Computed values

| compound | symmetry | case | method | remark | result |
|---|---|---|---|---|---|
| Al₂As₄Sr₃ | C2/c | titanium at the aluminum position, 1 in 8 | r2SCAN | - | total spin moment per cell 1 Bohr magnetons; maximum local spin moment 0.750 Bohr magnetons |
| Cd₃MgSTe₃ | R3m | neutral cadmium vacancy (next to 1 S and 3 Te), 32-atom cell | r2SCAN+D3(BJ) | doubtful | total spin moment per cell 0.243 Bohr magnetons; maximum local spin moment 0.058 Bohr magnetons |
| AlAsGa₄Sb₄ | Imm2 | neutral antisite aluminum on the antimony sublattice (site 1 of 4), 30-atom cell | PBEsol | doubtful | total spin moment per cell 0.217 Bohr magnetons; maximum local spin moment 0.030 Bohr magnetons |
| HgC₄N₂H₄Br₂ | C2/m | neutral carbon vacancy, 26-atom cell | PBEsol+SOC | doubtful: the cell's symmetry or starting geometry may have kept it from a lower structure | total spin moment per cell 1.995 Bohr magnetons |
| Ca₆OSi₂ | P2₁/c | titanium at the calcium position (site 1 of 3), 1 in 24 | PBEsol | doubtful: the moment doesn't fit the electron count, so bands are partly filled on this k-mesh | total spin moment per cell 1.771 Bohr magnetons; maximum local spin moment 0.830 Bohr magnetons |
| F₃LiNi | R3̄ | neutral antisite nickel on the lithium sublattice, 40-atom cell | r2SCAN | doubtful: the moment doesn't fit the electron count, so bands are partly filled on this k-mesh | total spin moment per cell 1.587 Bohr magnetons; maximum local spin moment 1.719 Bohr magnetons |
| Al4PAs3 | Pm | neutral Al vacancy (site 3 of 4), 32-atom cell | r2SCAN | - | total spin moment per cell 3.001 Bohr magnetons; maximum local spin moment 0.284 Bohr magnetons |
| Cd₇Se₃Te₄ | R3m | bismuth at the tellurium position (site 2 of 4), 1 in 12 | r2SCAN+D3(BJ) | doubtful: the moment doesn't fit the electron count, so bands are partly filled on this k-mesh | total spin moment per cell 0.556 Bohr magnetons; maximum local spin moment 0.148 Bohr magnetons |